Crystal & System & Functional & Remark & Total energy relative to the ferroelectric orthorhombic phase (Pca21) [meV per formula unit] \\
\hline
HfO$_{2}$ in the orthorhombic Pbcn structure with 6.25% Bi on the cation sublattice and 1.56% charge-compensating vacancies on the O sublattice & stress-free, one quasi-random Hf30Bi2O63 cell & r²SCAN+rVV10 & not checked against measurements & 62.2 \\
tetragonal (P42/nmc) ZrO2 with La on 3.12% of the cation sites and Ta on 3.12% of the cation sites & stress-free, one quasi-random Zr30LaTaO64 cell & DFT (PBEsol) & the same calculation in r2SCAN+rVV10 missed its lab check & 22.4 \\
tetragonal (P42/nmc) phase of HfO$_{2}$ doped with Ga on 18.8% of cation sites, with 4.69% of the O sites vacant for charge compensation & stress-free, one quasi-random Hf26Ga6O61 cell & DFT (PBEsol) & the same calculation in r2SCAN+rVV10 missed its lab check; the tetragonal cell is distorted, and is tetragonal only on average & -45.6 \\
tetragonal (P42/nmc) HfO2 with La on 3.12% of the cation sites and Nb on 3.12% of the cation sites & stress-free, one quasi-random Hf30LaNbO64 cell & HSE06 on r²SCAN+rVV10 geometries & the same calculation in r2SCAN+rVV10 missed its lab check; the tetragonal cell is distorted, and is tetragonal only on average & 52.2 \\